DFT results

When Cs2LiFeF6 (space group P4/mmm) is calculated with r2SCAN+U, the formation energy is -2.91 eV atom⁻¹. We ran HSE06 on calcium titanium trioxide (CaTiO3) (space group P4/mbm) and found that its formation energy is -3.25 eV atom⁻¹. As measured, CaTiO3 (Pnma) has a formation enthalpy of -1660.6 kJ/mol (298 K). When LiSiB6 (space group Immm) is calculated with PBE, the formation energy is -0.16 eV atom⁻¹. When Rb2PtSbAs (space group Pnma) is calculated with r2SCAN, the formation energy is -0.60 eV atom⁻¹.